DFT results

According to PET-OMAD-S (machine-learned potential), I_Br (site 1 of 2) in Ag2SnGeBr6 (space group R3) (substituted fraction x = 1/18) has a substitution energy of 0.29 eV. According to r2SCAN, Sb_Sn in Cu3Au-type Pt3Sn (substituted fraction x = 1/8) has a substitution energy of 1.00 eV. According to HSE06, As_S (site 1 of 3) in La3CrAlS7 (space group P6_3) (substituted fraction x = 1/14) (remark: doubtful: it includes the strain energy of another functional's geometry) has a substitution energy of 2.73 eV. At the SevenNet-l3i5 (machine-learned potential) level, Ni_Pt in LaPtCu4 (space group P-6m2) (substituted fraction x = 1/6) shows a substitution energy of 0.95 eV. At the PET-OMat-S (machine-learned potential) level, Hg_Cu in Cu2ZnGeTe4 (space group I-42m) (substituted fraction x = 1/8) shows a substitution energy of 0.38 eV. At the r2SCAN+D3(BJ)-ATM level, Pd_Al in cubic aluminum monophosphide (substituted fraction x = 1/27) (remark: doubtful: it includes the strain energy of another functional's geometry) shows a substitution energy of 2.74 eV. At the r2SCAN+rVV10 level, I substituting for S (next to 3 Mo) in TaMoS4 (space group P-6m2) (1 in 16) (remark: doubtful: it includes the strain energy of another functional's geometry) shows a substitution energy of 1.27 eV. According to LDA, Hg_Zn in Cd2Zn2S3Se (space group Amm2) (substituted fraction x = 1/8) (remark: doubtful: it includes the strain energy of another functional's geometry) has a substitution energy of 0.98 eV. According to MACE-MPA-0 (machine-learned potential), P_Se in MnAgIn2Se4 (space group I-42m) (substituted fraction x = 1/16) has a substitution energy of 0.43 eV. At the PET-MAD-S 1.6 (machine-learned potential) level, Pd_Ir in Cu3Au-type TiIr3 (substituted fraction x = 1/24) shows a substitution energy of 0.39 eV. According to LDA, Na_Mg in Mg2Pb3S5 (space group C2/m) (substituted fraction x = 1/6) (remark: doubtful: it includes the strain energy of another functional's geometry) has a substitution energy of 0.89 eV. According to LDA, N_O in double perovskite Ba2NiOsO6 (substituted fraction x = 1/24) (remark: doubtful: it includes the strain energy of another functional's geometry) has a substitution energy of 2.64 eV. According to MS-B86bl, P substituting for C (next to 3 Ta and 3 W) in TaWMo2C4 (space group P3m1) (1 in 16) (remark: doubtful: it includes the strain energy of another functional's geometry) has a substitution energy of 0.48 eV. At the PBEsol level, Ge_Al in Cu2InAlO4 (space group Imm2) (substituted fraction x = 1/4) shows a substitution energy of 4.52 eV. According to PET-OMat-S (machine-learned potential), Cr_Fe (12-fold site) in Fe2Ge (space group P-62m) (substituted fraction x = 1/18) has a substitution energy of 0.40 eV. According to PBEsol, Sn_In (site 2 of 6) in In6NP3As2 (space group Pm) (substituted fraction x = 1/12) has a substitution energy of 0.22 eV. At the optPBE-vdW level, Sb_Te in Cd2HgSeTe2 (space group C2) (substituted fraction x = 1/8) (remark: doubtful: it includes the strain energy of another functional's geometry) shows a substitution energy of 1.10 eV. At the PBEsol level, C_O (site 5 of 7) in Ba2Ti13O22 (space group Cmce) (substituted fraction x = 1/44) shows a substitution energy of 5.16 eV. According to r2SCAN+SOC, Sn_Ga in Ca2Cu3Ga2 (space group C2/m) (substituted fraction x = 1/8) (remark: doubtful: it includes the strain energy of another functional's geometry) has a substitution energy of 0.15 eV. At the vdW-DF-C09 level, As_Bi (12-fold site) in Ba5Bi2O2 (space group P4/mmm) (substituted fraction x = 1/8) (remark: doubtful: it includes the strain energy of another functional's geometry) shows a substitution energy of 0.11 eV. At the SevenNet-0+D3(BJ) (machine-learned potential) level, S_Te in antimony telluride iodide (space group C2/m) (substituted fraction x = 1/12) shows a substitution energy of -0.35 eV. According to AM05, In substituting for Mn in MnAl6 (space group Cmcm) (1 in 4) (remark: doubtful: it includes the strain energy of another functional's geometry) has a substitution energy of 3.50 eV. At the PBEsol level, Mo_Ti in TiPd2Au4 (space group C2/m) (substituted fraction x = 1/4) shows a substitution energy of 2.30 eV. At the PBEsol level, Ga_B (next to 2 As and 2 Sb) in B5P2As2Sb (space group Imm2) (substituted fraction x = 1/25) shows a substitution energy of 1.25 eV. At the HSE06 level, Ge_Al in NbRu2Al (space group Fm-3m) (substituted fraction x = 1/8) shows a substitution energy of 1.35 eV. According to HSE06, Ge_Cu in Cu2CdSiS4 (space group Pmn2_1) (substituted fraction x = 1/8) (remark: doubtful: it includes the strain energy of another functional's geometry) has a substitution energy of 2.97 eV. According to optB88-vdW, Al_Zn in Sr4Zn (space group Pm-3m) (substituted fraction x = 1/8) has a substitution energy of 0.46 eV. According to PBEsol, In_Al (site 3 of 4) in TiNi2Al5 (space group P2/m) (substituted fraction x = 1/20) has a substitution energy of 0.91 eV. At the r2SCAN level, Al_Sn in TiSnS4 (space group Pnc2) (substituted fraction x = 1/4) shows a substitution energy of -1.26 eV. According to GAM, Mg_Al in zinc aluminum selenide (space group I-42m) (substituted fraction x = 1/10) has a substitution energy of 0.07 eV. According to MACE-MPA-0 (machine-learned potential), Mn_Hg in tiemannite (mercury(II) selenide) (substituted fraction x = 1/16) has a substitution energy of -0.51 eV. At the r2SCAN+rVV10 level, Sn_Ta in TiTa2Mo (space group Immm) (substituted fraction x = 1/18) (remark: doubtful: it includes the strain energy of another functional's geometry) shows a substitution energy of -0.26 eV.